Calculated properties

hexagonal GaN, silicon substitutional on gallium adjacent to a zinc substitutional on gallium, C1 geometry, q = 0 by RPBE at r²SCAN's lattice → average Si–N bond length over 4 bonds to the defect Si 1.778 angstrom